{"compound": "K2PdCl4 (001)/BAs (110) stack", "method": "r2SCAN+rVV10 with HSE06 band edges", "valence offset (film less substrate) [eV]": -0.40, "conduction offset (film less substrate) [eV]": 0.89}